compound  symmetry  case  method  remark  result
bond scission in Mo(NH2)Cl* to give MoCl* and NH2* on a β-Mo2N(001) slab terminated by Mo and N atoms  -  -  r2SCAN+rVV10//rev-vdW-DF2  this method puts whole depositions too far uphill; the program warned about an electronic state  reaction energy (each species adsorbed separately) 0.74 eV
gas-phase dissociation TaPhF4 → TaPhF3 + F  -  -  ωB97M-V//ωB97X-D3(BJ)  not checked against measurements  bond dissociation energy at 0 K 6.11 eV
second transition structure along the aqueous pathway for H2SO4-facilitated Si–N scission by water in silicon nitride modeled as a Si(NH2)2F-NHSiH3 cluster  -  3 further explicit waters, etchant at 1 mol/L, its parts already together, associative path; at this point: 2 H transfers  ωB97M-V/SMD//B3LYP-D4  -  Si-N Wiberg bond order (bond to the leaving group) 0.82; intrinsic atomic orbital charge on the central Si 1.82 e; intrinsic atomic orbital charge on the leaving N -1.17 e
a-SiO2 slab with 4.1 surface OH per nm²  -  reaction [C4H10O2Si]H* + Ru(EtCp)2 → [C4H10O2Si]Ru(EtCp)* + EtCpH (Ru(EtCp)2 = bis(ethylcyclopentadienyl)ruthenium) at a full inhibitor layer of butyltrihydroxysilane (bound by Si(nBu)(OH)3 + H* → SiC4H11O2* + H2O; 2.8 per nm²), supercell area 1.45 nm², p_gas = 10 Pa  transition-state theory on HSE06-D3(BJ)//r2SCAN+rVV10  not checked against measurements; one patch of a glass that a learned potential made; the slab has a lower form; with estimated vibrations  log10 of the net rate per site in s⁻¹, ignoring competing reactions (150 °C) -20.8; log10 of the net rate per site in s⁻¹, ignoring competing reactions (250 °C) -16.8; log10 of the net rate per site in s⁻¹, ignoring competing reactions (350 °C) -14.4
a-GaZnO (Ga:Zn = 1:1)  -  Zn atom (bonded to 4 O; 3.25 Å from the defect) at interstitial H (charge +1; as a hydroxyl; nearest metals Zn at 2.3 Å, Zn at 2.4 Å, Zn at 2.5 Å, Zn at 2.8 Å and Zn at 3.2 Å)  r²SCAN  such values missed their lab check; a learned potential made the glass  quadrupole coupling C_Q of ⁶⁷Zn -15.5 MHz; field-gradient asymmetry η 0.39
6-atom Mo cluster adsorbed on Si(111) whose top Si atoms each carry one CH3  -  lowest-energy geometry found, no chemical reaction with the support  GGA-PBEsol  the same calculation in r2SCAN+rVV10 missed its lab check; rests on an intact structure that is metastable against reacting with the surface  energy per atom relative to the bulk metal 3.11 eV; binding energy per atom against free atoms (positive if bound) 4.01 eV; energy to split into adsorbed clusters of 4 and 2 atoms 6.05 eV; energy to split into adsorbed clusters of 3 and 3 atoms 7.06 eV
the (41-53) twin boundary in hcp Ru  -  -  GGA-PBEsol  the same calculation in r2SCAN missed its lab check  grain boundary energy 2.346 J/m²
NiCp2 adsorbed on bare Cu(111)  -  1.14 intact molecules per nm²  r2SCAN+rVV10  -  net Bader charge on the adsorbate 0.08 e; work function change on adsorption -1.31 eV; magnitude of the adsorbate's Hirshfeld spin moment 1.69 μB
gaseous pivalic acid (tBuCOOH)  -  O atom (bonded to C), free gas-phase molecule  HSE06 ΔSCF on r2SCAN+rVV10 geometries  -  core-level O 1s binding energy (from the vacuum level, calibrated to one measured line) 537.84 eV; core-level O 1s binding-energy shift (relative to O bonded to 2 H in gaseous H2O) -2.06 eV
the gas-phase dissociation CHFCl → CFCl + H  -  -  PBE0-D3(BJ)//ωB97X-D3(BJ)  not checked against measurements  bond dissociation energy at 0 K 3.38 eV
a free-standing (111) film of 5 cation layers cut from monoclinic (P21/c) HfO2  -  with 6 H2O taken up on each face per 49 Å² cell  r2SCAN+rVV10  not checked against measurements  spacing between cation layers 1 and 2 (counted from the surface, mean of both faces) 2.814 Å; spacing between cation layers 2 and 3 (counted from the surface, mean of both faces) 2.819 Å
reaction of MoO2Cl2 gas with 3 CH3CH(CH3)OH gas to form solid molybdenum, 3 CH3C(CH3)O(g), 2 HCl(g) and 2 H2O(g)  -  -  RPBE//rev-vdW-DF2  this method missed its lab check, putting depositions too far uphill  electronic reaction energy 2.51 eV; reaction free energy with each gas at 1 bar (200 °C) -0.10 eV; reaction free energy with each gas at 1 bar (300 °C) -0.57 eV; reaction free energy with each gas at 1 bar (400 °C) -1.04 eV
β-Ga2O3  C2/m  F on O's site, charge +1, on the O site with 3 Ga at 1.84 to 1.94 Å  r²SCAN  such values missed their lab check  initial-state O 1s binding-energy shift from the perfect crystal (one atom 3.1 Å from the defect's centre) 0.47 eV
hydrogen interstitial (H_i) in low-density amorphous InGaZnO4, density 4.75 g/cc  -  H bound to Ga/Zn at 1.60/2.05 Å, q = -1, no O closer to H than the one at 2.78 Å  r²SCAN  a learned potential made the glass; this method's wavenumbers just missed their lab check  highest harmonic wavenumber of H 1709 cm-1; Bader charge of H -0.43 e
one Zn atom replacing one Si atom 2.7 Å under the Si-terminated (011) face of IrSi  -  axes chosen so that b < a < c  BEEF-vdW on rescaled rev-vdW-DF2 geometries  the same calculation in rev-vdW-DF2 missed its lab check on pure metals  substitution energy (Zn taken from solid Zn, Si returned to solid Si) 1.60 eV; segregation energy (from the like site 4.5 Å deep, negative if this site is favored) -0.08 eV
hydroxylated α-Al2O3(0001) termination with 15.3 μ-OH/nm²  -  surface O atom (bonded to H and 2 Al, and to Hf of the adsorbate; donating 2 H bonds to O; level with the adsorbate-free surface's top heavy atom; one of 3 alike) beside intact adsorbed HfF4, areal coverage of 0.73 per square nanometer  r2SCAN on r2SCAN+rVV10 geometries  -  Bader charge of O (ground state) -1.50 e; Bader charge of O (with the core hole, counting its charge) -0.92 e; range of the initial-state O 1s shifts over the like atoms (highest less lowest) 0.06 eV
otherwise hydrogen-covered Si0.75Ge0.25(001)-(2×1) surface, epitaxially strained to the Si lattice parameter (−1.0%)  -  reaction SiH2Cl2(g) → SiH2Cl* + Cl* (dissociative adsorption) at the two atoms of one dimer (bare Si and bare Si), lateral cell area of 2.36 nm²  ωB97M-V//r2SCAN+rVV10  not checked against measurements; one random arrangement of the alloy  adsorption energy before reaction (negative if bound) -0.53 eV; reaction energy (from the separated reactants to the product) -2.50 eV
gas-phase addition pathway from OsO4 + NH3 to OsO3(NH2)(OH)  -  -  transition-state theory with Eckart tunneling on PBE0-D3(BJ)//ωB97X-D3(BJ)  not checked against measurements; may be far slower at low pressure  log10 of the rate constant in cm³ molecule⁻¹ s⁻¹ (100 °C, high-pressure limit) -29.3; log10 of the rate constant in cm³ molecule⁻¹ s⁻¹ (200 °C, high-pressure limit) -25.9; log10 of the rate constant in cm³ molecule⁻¹ s⁻¹ (300 °C, high-pressure limit) -23.6; log10 of the rate constant in cm³ molecule⁻¹ s⁻¹ (400 °C, high-pressure limit) -21.9
Al(CH3CH(CH2)CH3) adsorbed on Al-terminated γ-TiAl(110)  -  -  rev-vdW-DF2  this method missed its lab check  formation energy (against Al(s), CH4(g) and H2(g)) 1.50 eV
gas-phase addition pathway from WO2Cl2 + SiH2Cl2 to WO(SiH2ClO)Cl3  -  -  ωB97M-V//ωB97X-D3(BJ)  not checked against measurements  reaction enthalpy at 298 K -60.6 kJ/mol; Gibbs energy of reaction at 100 °C and 1 bar 3.4 kJ/mol; Gibbs energy of reaction at 200 °C and 1 bar 21.5 kJ/mol; Gibbs energy of reaction at 300 °C and 1 bar 39.5 kJ/mol; Gibbs energy of reaction at 400 °C and 1 bar 57.5 kJ/mol
polar orthorhombic HfO2 (space group Pca2_1) with 6.25% of the cations replaced by Y and 3.12% of the anions replaced by F  -  stress-free, Hf30Y2O62F2 SQS supercell, one configuration  LDA  -  mean static permittivity (at fixed strain) 20.7; static permittivity along the long axis a (at fixed strain) 18.6; static permittivity along b (at fixed strain) 22.6; static permittivity along the polar axis c (at fixed strain) 21.0
monoclinic InAl7N8  Cm  B in an interstitial position, atomically ordered alloy  r²SCAN  the spin is unsure; a lower state may be missing  unpaired electrons (charge +3) 0.0; unpaired electrons (charge +2) 1; unpaired electrons (charge +1) 0.0; unpaired electrons (charge 0) 1; local moment on the B atom (charge +2, in its PAW sphere) 0.30 μB; local moment on the B atom (charge 0, in its PAW sphere) 0.20 μB
amorphous In-Ga-Zn oxide (In:Ga:Zn = 4:1:1)  -  In atom (bonded to 5 O; to 4 O without the defect; 3.41 Å from the defect) at interstitial H (charge -1; as a hydroxyl; nearest metals Zn at 2.5 Å, In at 2.8 Å, In at 2.8 Å, Ga at 3.0 Å and Ga at 3.1 Å)  LAK on r2SCAN geometries  such values missed their lab check, which had only other elements; a learned potential made the glass; it may ionize in a larger cell; metals trap two of the electrons, and in HSE06 such forms are almost never as stable as charge +1  quadrupole coupling C_Q of ¹¹⁵In 244 MHz
hydroxylated bixbyite In2O3(111), with 3.4 bridging OH per nm², after replacing 0.6 OH per nm² by Br  -  reaction OH(surface) + 1/2 Br2(g) → Br(surface) + 1/2 O2(g) + 1/2 H2(g), 1.78 nm² cell  r2SCAN+rVV10  not checked against measurements  mean reaction energy (from zero up to this coverage) 0.68 eV
clean β-Si3N4(0001) surface  -  C atom (bonded to 3 H and C) of intact adsorbed acetic acid, areal coverage of 0.67 per square nanometer  r2SCAN on r2SCAN+rVV10 geometries  the surface is metastable, as it has a lower form; at best metastable, as a reacted form is lower  Bader charge of C (ground state) -0.01 e; Bader charge of C (with the core hole, counting its charge) -1.11 e; adsorbate's gain of Bader electrons with the core hole (which overstates the charge transfer) 0.22
an isolated pair of neutral Sc and Os atoms  -  lowest electronic state found  scalar-relativistic r2SCAN  -  energy of the next electron configuration found above the lowest (1.8 Å apart) 0.28 eV
cubic Ta (tantalum)  Im-3m  under equibiaxial tensile strain in the (110) plane, relaxed along the normal  r²SCAN  -  mean in-plane true stress (at 0.8% biaxial strain) 2.15 GPa; mean in-plane true stress (at 2% biaxial strain) 5.11 GPa; mean in-plane true stress (at 4% biaxial strain) 8.23 GPa; mean in-plane true stress (at 6% biaxial strain) 10.5 GPa
amorphous indium gallium zinc oxide with an atomic ratio of In:Ga:Zn = 2:1:1  -  O atom (bonded to 3 In and 1 Ga; 2.45 Å from the defect) at an O vacancy (charge 0; the missing O was bonded to 3 In; nearest metals In at 1.7 Å, In at 1.9 Å, In at 2.3 Å, In at 3.1 Å and Ga at 3.3 Å)  r²SCAN  such values missed their lab check; a learned potential made the glass  quadrupole coupling C_Q of ¹⁷O 2.38 MHz; field-gradient asymmetry η 0.64
polar orthorhombic (Pca21) Hf0.5Zr0.5O2 with Ce on 12.5% of the cation sites  -  (001) film at +2% biaxial strain, one quasi-random Hf14Zr14Ce4O64 cell  LDA  not checked against measurements  calculated band gap (counting any defect levels) 2.0 eV
hydroxylated monoclinic ZrO2(-111), with 4.5 bridging OH per nm²  -  reaction O-H* + Ru(PhEt)(Et-chd) → O-Ru(Et-chd)(PhEt·H)* (Ru(PhEt)(Et-chd) = (1-ethyl-1,4-cyclohexadiene)(ethylbenzene)ruthenium), 1.33 nm² cell  r2SCAN+rVV10  -  H-C distance at the transition state (a bond that the reaction forms) 1.43 Å; Ru-O distance at the transition state (a bond that the reaction forms) 2.31 Å; O-H distance at the transition state (a bond that the reaction breaks) 1.32 Å; lower bound on the transition state's imaginary frequency 1310 cm-1
W-substitutional Si in freestanding ML 2H-WS2  -  -  rev-vdW-DF2  a lower bound, as the guest's own compounds aren't counted; not checked against measurements  formation energy when neutral (W-rich, with Si from diamond-structure Si) 4.18 eV; formation energy when neutral (S-rich, with Si from diamond-structure Si) 1.69 eV
the reaction cyclo[CCCHCHCH]* → CCHCHCHC* on Si/Ti-terminated C54-TiSi2(131) (axes a < b < c)  -  -  harmonic transition-state theory on RPBE//rev-vdW-DF2  -  log10 of the forward rate constant in s⁻¹ (200 °C) -2.9; log10 of the forward rate constant in s⁻¹ (300 °C) 0.0; log10 of the forward rate constant in s⁻¹ (400 °C) 2.0; log10 of the backward rate constant in s⁻¹ (300 °C) 4.2